DFT results

Calculations on a Zn atom (bonded to 4 O; to 5 O without the defect; 3.98 Å from the defect) at an O vacancy holding one H (charge +1; as H on metal; the missing O was bonded to 1 Ga and 2 Zn; nearest metals Ga at 1.7 Å, Zn at 1.8 Å, Zn at 2.4 Å, Zn at 3.3 Å and Zn at 3.4 Å) in reduced-density amorphous InGaZnO4 (ρ = 5.53 g cm⁻³) with LAK on r²SCAN geometries (remark: such values missed their lab check; a learned potential made the glass; the sign means little, as η is near 1) yield a QCC C_Q for Zn-67 of 22.5 MHz.